DFT results

At the harmonic transition-state theory on RPBE//rev-vdW-DF2 level, the reaction Cu(iPr-amd)* → Cu* + iPr-amd* on Al-terminated θ-CuAl2(001) precovered with 15.9 Al per nm² (1.83 nm² cell, iPr-amd: N,N'-diisopropylacetamidinate) (remark: the barrier may be too high, as the path starts above the reactants' lowest state; the saddle has no imaginary mode on a rigid slab; may be too fast, as any rise to the separated fragments isn't counted) shows a decadic logarithm of the forward rate coefficient in s⁻¹ at 200 °C of 10.3, a decadic logarithm of the forward rate coefficient in s⁻¹ at 300 °C of 10.9, a decadic logarithm of the forward rate coefficient in s⁻¹ at 400 °C of 11.2 and a common logarithm of the reaction probability per molecule striking the surface from the gas at 300 °C of 0.0.

According to harmonic transition-state theory on r2SCAN+rVV10//rev-vdW-DF2, the reaction CH3C(C)CHC(CH3)CHO* → CH3C(C)CHC(CH3)CO* + H* on Ru(0001) (remark: the same calculation in rev-vdW-DF2 missed its lab check on barriers) has a decadic logarithm of the forward rate coefficient in s⁻¹ at 200 °C of 13.0, a decadic logarithm of the forward rate coefficient in s⁻¹ at 300 °C of 13.0, a decadic logarithm of the forward rate coefficient in s⁻¹ at 400 °C of 13.0 and a common logarithm of the rate constant of the back reaction in s⁻¹ per site, at 300 °C and unit coverages of 5.5.

According to harmonic transition-state theory on r2SCAN+rVV10//rev-vdW-DF2, the reaction SiH3CH3* → CH3* + SiH3* on Si-terminated C54-TiSi2(111) (remark: the same calculation in rev-vdW-DF2 missed its lab check on barriers) has a decadic logarithm of the forward rate coefficient in s⁻¹ at 200 °C of 3.3, a decadic logarithm of the forward rate coefficient in s⁻¹ at 300 °C of 4.8, a decadic logarithm of the forward rate coefficient in s⁻¹ at 400 °C of 5.8, a common logarithm of the rate constant of the back reaction in s⁻¹ per site, at 300 °C and unit coverages of 5.7 and a common logarithm of the reaction probability per molecule striking the surface from the gas at 300 °C of -7.2.

At the harmonic transition-state theory on rev-vdW-DF2 level, the reaction Mo(CH2CHCH2)Cp(CO)2* → Mo(CH2CHCH)Cp(CO)2* + H* on Mo(110) precovered with 4.6 H per nm² (lateral cell area: 1.75 nm²) (remark: this method missed its lab check on clean surfaces' barriers; a bond is so stretched that an adsorbate may be little more than its pieces; an adsorbed state may be short-lived; may be too fast, as any rise to the separated fragments isn't counted) shows a decadic logarithm of the forward rate coefficient in s⁻¹ at 200 °C of 8.3, a decadic logarithm of the forward rate coefficient in s⁻¹ at 300 °C of 9.2 and a decadic logarithm of the forward rate coefficient in s⁻¹ at 400 °C of 9.8.

According to harmonic transition-state theory on optB88-vdW//rev-vdW-DF2, the dissociation step *Al(CH2CHCH2)(C2H5)2 → *Al(C2H5)2 + *CH2CHCH2 on the (110) facet of NiAl terminated by both Al and Ni (remark: the same calculation in rev-vdW-DF2 missed its lab check on barriers) has a decadic logarithm of the forward rate coefficient in s⁻¹ at 200 °C of 11.0, a decadic logarithm of the forward rate coefficient in s⁻¹ at 300 °C of 11.4, a decadic logarithm of the forward rate coefficient in s⁻¹ at 400 °C of 11.6, a common logarithm of the rate constant of the back reaction in s⁻¹ per site, at 300 °C and unit coverages of 9.0 and a common logarithm of the reaction probability per molecule striking the surface from the gas at 300 °C of 0.0.

According to harmonic transition-state theory on RPBE//rev-vdW-DF2, the dissociation step *Co(CH3)Cl → *CoCl + *CH3 on the (110) facet of CoAl terminated by both Al and Co has a decadic logarithm of the forward rate coefficient in s⁻¹ at 200 °C of 13.0, a decadic logarithm of the forward rate coefficient in s⁻¹ at 300 °C of 13.1 and a decadic logarithm of the forward rate coefficient in s⁻¹ at 400 °C of 13.1.

At the harmonic transition-state theory on RPBE//rev-vdW-DF2 level, CH3NCH2(ads) → CH2NCH2(ads) + H(ads) on the Cu(111) surface shows a decadic logarithm of the forward rate coefficient in s⁻¹ at 200 °C of -2.1, a decadic logarithm of the forward rate coefficient in s⁻¹ at 300 °C of 0.4, a decadic logarithm of the forward rate coefficient in s⁻¹ at 400 °C of 2.1, a common logarithm of the rate constant of the back reaction in s⁻¹ per site, at 300 °C and unit coverages of 8.2 and a common logarithm of the reaction probability per molecule striking the surface from the gas at 300 °C of -16.4.

According to harmonic transition-state theory on RPBE//rev-vdW-DF2, the decomposition of the NH adsorbate to H and N adatoms on silicon-terminated tetragonal WSi2(112) (remark: the surface itself rearranges) has a decadic logarithm of the forward rate coefficient in s⁻¹ at 200 °C of 1.4, a decadic logarithm of the forward rate coefficient in s⁻¹ at 300 °C of 3.5, a decadic logarithm of the forward rate coefficient in s⁻¹ at 400 °C of 4.9 and a common logarithm of the rate constant of the back reaction in s⁻¹ per site, at 300 °C and unit coverages of 0.9.

At the harmonic transition-state theory on r2SCAN+rVV10//rev-vdW-DF2 level, bond cleavage in Mo(NH2)I4* yielding Mo(NH)I4* and H* on the Mo/N-terminated (001) facet of β-phase Mo2N (remark: the same calculation in rev-vdW-DF2 missed its lab check on barriers) shows a decadic logarithm of the forward rate coefficient in s⁻¹ at 200 °C of 1.4, a decadic logarithm of the forward rate coefficient in s⁻¹ at 300 °C of 3.5 and a decadic logarithm of the forward rate coefficient in s⁻¹ at 400 °C of 5.0.

According to harmonic transition-state theory on RPBE//rev-vdW-DF2, the elementary step CCO* + * → CO* + C* on Co(0001) has a decadic logarithm of the forward rate coefficient in s⁻¹ at 200 °C of 3.6, a decadic logarithm of the forward rate coefficient in s⁻¹ at 300 °C of 5.2, a decadic logarithm of the forward rate coefficient in s⁻¹ at 400 °C of 6.3 and a common logarithm of the rate constant of the back reaction in s⁻¹ per site, at 300 °C and unit coverages of 6.6.

According to harmonic transition-state theory on optB88-vdW//rev-vdW-DF2, CH2NH* dissociation to CHNH* + H* on the (110) face of the γ phase of TiAl, Al-terminated (remark: the same calculation in rev-vdW-DF2 missed its lab check on barriers) has a decadic logarithm of the forward rate coefficient in s⁻¹ at 200 °C of 11.1, a decadic logarithm of the forward rate coefficient in s⁻¹ at 300 °C of 11.5, a decadic logarithm of the forward rate coefficient in s⁻¹ at 400 °C of 11.7, a common logarithm of the rate constant of the back reaction in s⁻¹ per site, at 300 °C and unit coverages of 6.8 and a common logarithm of the reaction probability per molecule striking the surface from the gas at 300 °C of 0.0.

At the harmonic transition-state theory on rev-vdW-DF2 level, the reaction Al(CH3CH(CH2)CH3)2(N(CH3)2)* → Al(CH3CH(CH2)CH3)(N(CH3)2)* + CH3CH(CH2)CH3* on Al/Sc-terminated Al3Sc(111) (remark: this method missed its lab check on barriers) shows a decadic logarithm of the forward rate coefficient in s⁻¹ at 200 °C of 7.3, a decadic logarithm of the forward rate coefficient in s⁻¹ at 300 °C of 8.3, a decadic logarithm of the forward rate coefficient in s⁻¹ at 400 °C of 9.0, a common logarithm of the rate constant of the back reaction in s⁻¹ per site, at 300 °C and unit coverages of 6.2 and a common logarithm of the reaction probability per molecule striking the surface from the gas at 300 °C of 0.0.

According to harmonic transition-state theory on RPBE//rev-vdW-DF2, the reaction SiCl3I* → SiCl2I* + Cl* on Si-terminated HfSi(210) (axes b < c < a) (remark: an adsorbate has partly split; it probably has a faster way to split; no saddle was found on the path) has a decadic logarithm of the forward rate coefficient in s⁻¹ at 200 °C of 13.0, a decadic logarithm of the forward rate coefficient in s⁻¹ at 300 °C of 13.1 and a decadic logarithm of the forward rate coefficient in s⁻¹ at 400 °C of 13.1.

At the harmonic transition-state theory on r2SCAN+rVV10//rev-vdW-DF2 level, Al(C2H5)Cl(ads) → Al(C2H5)(ads) + Cl(ads) on IrAl(110) with mixed Al/Ir termination (remark: the same calculation in rev-vdW-DF2 missed its lab check on barriers) shows a decadic logarithm of the forward rate coefficient in s⁻¹ at 200 °C of 11.1, a decadic logarithm of the forward rate coefficient in s⁻¹ at 300 °C of 11.4, a decadic logarithm of the forward rate coefficient in s⁻¹ at 400 °C of 11.6 and a common logarithm of the rate constant of the back reaction in s⁻¹ per site, at 300 °C and unit coverages of 11.5.

At the harmonic transition-state theory on optB88-vdW//rev-vdW-DF2 level, *SiBr2N(CH3)2 → *SiBrN(CH3)2 + *Br on t-MoSi2(112) (tetragonal phase, Si-terminated) (remark: the same calculation in rev-vdW-DF2 missed its lab check on barriers) shows a decadic logarithm of the forward rate coefficient in s⁻¹ at 200 °C of 11.5, a decadic logarithm of the forward rate coefficient in s⁻¹ at 300 °C of 11.7, a decadic logarithm of the forward rate coefficient in s⁻¹ at 400 °C of 11.8 and a common logarithm of the rate constant of the back reaction in s⁻¹ per site, at 300 °C and unit coverages of 9.5.

According to harmonic transition-state theory on rev-vdW-DF2, Rh(CO)4* → Rh(CO)3* + CO* on Rh(111) (remark: this method missed its lab check on barriers; a ligand is bound by another atom than usual; no saddle, as the path falls straight to the products) has a decadic logarithm of the forward rate coefficient in s⁻¹ at 200 °C of 12.4, a decadic logarithm of the forward rate coefficient in s⁻¹ at 300 °C of 12.5 and a decadic logarithm of the forward rate coefficient in s⁻¹ at 400 °C of 12.5.